{"formula": "Ba2AuO4", "sg": "I4/mmm", "case": "(0 0 1) surface, 19.3 Å thick film", "xc": "DFT-PBEsol", "remark": "doubtful", "work function [eV]": 3.25}
{"formula": "LiGaSi", "sg": "F-43m", "case": "(1 1 0) surface, 4.1 Å thick film", "xc": "DFT-r2SCAN", "surface energy [J/m²]": 0.86}
{"formula": "AgIn6Au5Sn3", "sg": "P1", "case": "substitutional Bi impurity at the In site (site 1 of 6), 1/12 substitution", "xc": "DFT-r2SCAN", "remark": "doubtful: it includes the strain energy of another functional's geometry", "substitution energy [eV]": 0.70}
{"formula": "RhAsS", "sg": "Pca21", "xc": "DFT-PBEsol", "formation energy [eV per atom]": -0.72}
{"formula": "Cd2SSe", "sg": "I41/amd", "case": "(110) surface, 5.9 Å film", "xc": "r2SCAN+SOC", "remark": "doubtful: it includes the strain energy of another functional's geometry", "surface energy [J/m²]": 0.79}
{"formula": "InGaAlP3", "sg": "Cc", "xc": "r2SCAN+D3(BJ)", "calculated smallest direct gap [eV]": 2.238}
{"formula": "MgAs2O6", "sg": "P-31m", "case": "(11-20) surface, 9.6 Å thick film", "xc": "DFT (LDA)", "electron affinity [eV]": 5.76}
{"formula": "AlSb", "sg": "F-43m", "case": "B substituting for Al, 1 in 27", "lab value": "undoped AlSb (F-43m): band gap = 1.63 eV (300 K, bulk)", "xc": "DFT-r2SCAN", "calculated widest gap near the Fermi level [eV]": 1.017, "calculated gap between filled and empty levels [eV]": 1.017}
{"formula": "NiWO4", "sg": "P2/c", "case": "substitutional Pb impurity at the Ni site, 1/4 substitution", "xc": "DFT-HSE06", "remark": "not the ground state", "lattice constant a [Å]": 4.786, "lattice constant b [Å]": 5.802, "lattice constant c [Å]": 5.033, "mean distance from the doped site to its 6 nearest neighbours [Å]": 2.393, "change in volume per atom [%]": 8.831}
{"formula": "Hf3ZrTi2Ag6", "sg": "Cmm2", "xc": "DFT-r2SCAN", "transverse speed of sound in a polycrystal [km/s]": 2.296, "elastic Debye temperature [K]": 288.4}
{"formula": "KVCl6", "sg": "F-43m", "case": "(1 1 0) surface, 13.6 Å thick film", "xc": "DFT-HSE06", "surface energy [J/m²]": 0.02}
{"formula": "Ta2Si", "sg": "I4/mcm", "case": "Zn substituting for Si, 1 in 8", "xc": "DFT-HSE06", "density of states within about 0.4 eV of the Fermi level [states/eV per atom]": 0.436}
{"formula": "Rb2PdO2", "sg": "Immm", "case": "(0 1 0) surface, 12.3 Å thick film", "xc": "MS0", "remark": "doubtful: it includes the strain energy of another functional's geometry", "surface energy [J/m²]": 0.77}
{"formula": "In2GaAs3", "sg": "Cmc21", "case": "(1 0 0) surface, 4.1 Å thick film", "xc": "rMS-RPBEl", "remark": "doubtful: it includes the strain energy of another functional's geometry", "surface energy [J/m²]": 0.32}
{"formula": "ordered Zr0.5Ti0.5NbN2", "sg": "P3m1", "case": "(11-20) surface, 7.5 Å thick film", "xc": "DFT-HSE06", "density of states within about 0.2 eV of the Fermi level [states/eV per atom]": 0.288}
{"formula": "Ta2S3", "sg": "P21/m", "case": "(110) surface, 8.6 Å film", "xc": "DFT-r2SCAN", "mean distance to the nearest neighbour [Å]": 2.367, "distance between the film's outermost nuclei [Å]": 7.877, "shortest distance between two atoms [Å]": 2.268}
{"formula": "Co3NiSe4S4", "sg": "C2/m", "xc": "rVV10", "volume [Å³ per atom]": 17.4}
{"formula": "perovskite YbVO3", "case": "(0 0 1) surface, 10.3 Å thick film", "xc": "DFT-HSE06", "work function [eV]": 3.46}
{"formula": "Hf3FePt12", "sg": "P4/mmm", "case": "neutral Hf vacancy (site 2 of 2), 32-atom cell, from the pure elements", "xc": "SevenNet-l3i5 (machine-learned potential)", "formation energy [eV]": 5.09}
{"formula": "Y2SiS", "sg": "I41/amd", "xc": "DFT-PBEsol", "volume [Å³ per atom]": 22.2}
{"formula": "SrBiAs", "sg": "Cmcm", "case": "(0 0 1) surface, 6.5 Å thick film", "xc": "HSE12", "work function [eV]": 3.82}
{"formula": "CaPtGe", "sg": "P31m", "case": "neutral Pt vacancy (next to 3 Ca and 6 Ge), simulation box of 27 atoms", "xc": "DFT-HSE06", "density of states within about 0.4 eV of the Fermi level [states/eV per atom]": 0.430}
{"formula": "LaIr3Zn2", "sg": "P6/mmm", "xc": "HISS", "density of states within about 0.4 eV of the Fermi level [states/eV per atom]": 0.458}
{"formula": "MnFeS3", "sg": "P21/m", "case": "(1 0 0) surface, 11.1 Å thick film", "xc": "DFT-HSE06", "remark": "doubtful", "work function [eV]": 5.99}